DFT results

PtTe2 (P-3m1), (11-20) surface, 8.1 Å film
functional: PBEsol
mean nearest-neighbour (NN) spacing: 2.606 Å
distance between the top and bottom atomic planes of the slab: 6.050 Å
shortest interatomic distance: 2.582 Å